Simulation summary

Calculations on gaseous CoCl⁻ (quartet, anion of: cobalt monochloride) with ωB97X-D3(BJ) yield a R_Co–Cl of 2.246 Å. Calculations on gaseous CoClBr2 (name: dibromochlorocobalt) with ωB97X-D3(BJ) yield a R_Co–Cl of 2.084 Å, a center–ligand internuclear distance R(Co–Br) of 2.222 Å, a bond angle ∠(Br–Co–Br) of 119 degrees and a θ(Br–Co–Cl) of 121 degrees. With ωB97X-D3(BJ), we obtain for the transition state for the gas-phase abstraction reaction CoCl2 + H → CoCl + HCl (triplet path) a bond-breaking Co···Cl distance of 2.13 Å, a Mayer bond order of the breaking Co–Cl bond of 0.86, a length of the developing hydrogen–chlorine bond of 1.73 Å and a MBO(H···Cl) for the bond being formed of 0.32. Calculations on gaseous CoCl3⁻ (quartet, anion of: cobalt trichloride) with ωB97X-D3(BJ) yield a center–ligand internuclear distance R(Co–Cl) of 2.220 Å and a bond angle ∠(Cl–Co–Cl) of 120 degrees.